Computed values

- a-InGaZnO<sub>4</sub> model prepared by cooling at 3 K/ps, Ga atom (bonded to 4 O at 1.80 to 1.89 Å), defect-free, quenched sample 5: HSE06 on r2SCAN geometries (remark: such values missed their lab check; a learned potential made the glass) NQCC C_Q for Ga-71 17.1 MHz
- amorphous In-Ga-Zn oxide (In:Ga:Zn = 2:1:1), Ga atom (neighbours O at 1.78, 1.79 and 1.82 Å; H at 1.71 Å; nearest metal In at 3.14 Å; 1.71 Å from the defect) at an O vacancy holding one H (charge +1; as H on metal; the missing O was bonded to 3 In and 1 Ga; nearest metals In at 2.0 Å, Ga at 2.0 Å, In at 2.7 Å, In at 3.3 Å and Ga at 3.6 Å): DFT (r2SCAN) (remark: such values missed their lab check; a learned potential made the glass) NQCC C_Q for Ga-71 21.5 MHz, η<sub>Q</sub> 0.29
- In-Ga-Zn oxide (amorphous, 2:2:1 metal atomic ratio), Ga atom (bonded to 4 O; 3.16 Å from the defect) at interstitial H (charge -1; as a hydroxyl; nearest metals Ga at 2.5 Å, In at 2.7 Å, Ga at 3.2 Å, In at 3.2 Å and Ga at 3.5 Å): HSE06 on r2SCAN geometries (remark: such values missed their lab check; a learned potential made the glass; it may ionize in a larger cell; metals trap two of the electrons, and in HSE06 such forms are almost never as stable as charge +1; includes a lasting rearrangement of the glass) NQCC C_Q for Ga-71 18.0 MHz
- a-Ga-Zn-O (cation ratio Ga:Zn = 1:2), Ga atom (bonded to 4 O at 1.79 to 1.93 Å), defect-free, quenched sample 2: r2SCAN with semicore states (remark: such values missed their lab check; a learned potential made the glass) NQCC C_Q for Ga-71 -22.9 MHz
- a-In-Ga-O (cation ratio In:Ga = 3:1), Ga atom (bonded to 5 O; 2.51 Å from the defect) at interstitial H (charge -1; as a hydroxyl; nearest metals Ga at 2.4 Å, Ga at 2.5 Å, In at 2.7 Å, Ga at 2.8 Å and In at 3.0 Å): HSE06 on r2SCAN geometries (remark: such values missed their lab check; a learned potential made the glass; it may ionize in a larger cell; metals trap two of the electrons, and in HSE06 such forms are almost never as stable as charge +1; includes a lasting rearrangement of the glass) NQCC C_Q for Ga-71 20.7 MHz
- In-Ga-Zn oxide (amorphous, 1:1:2 metal atomic ratio), Ga atom (bonded to 4 O; 2.42 Å from the defect) at interstitial H (charge -1; as H on metal; nearest metals Ga at 1.6 Å, Ga at 2.4 Å, In at 2.4 Å, Zn at 2.5 Å and Zn at 3.2 Å): DFT (r2SCAN) (remark: such values missed their lab check; a learned potential made the glass; usually not the lowest form at this charge) NQCC C_Q for Ga-71 -15.0 MHz, η<sub>Q</sub> 0.59
- a-In-Ga-O (cation ratio In:Ga = 1:5), Ga atom (bonded to 4 O; to 5 O without the defect; 3.90 Å from the defect) at interstitial H (charge +1; as a hydroxyl; nearest metals In at 2.4 Å, Ga at 2.5 Å, In at 2.6 Å, Ga at 3.0 Å and Ga at 3.4 Å): HSE06 on r2SCAN geometries (remark: such values missed their lab check; a learned potential made the glass) NQCC C_Q for Ga-71 16.5 MHz
- amorphous In-Ga-Zn oxide (In:Ga:Zn = 1:3:2), Ga atom (bonded to 5 O; 3.14 Å from the defect) at interstitial H (charge +1; as a hydroxyl; nearest metals Zn at 2.4 Å, In at 2.5 Å, In at 2.8 Å, Ga at 2.9 Å and Zn at 2.9 Å): DFT (r2SCAN) (remark: such values missed their lab check; a learned potential made the glass; the sign means little, as η is near 1) NQCC C_Q for Ga-71 19.4 MHz, η<sub>Q</sub> 1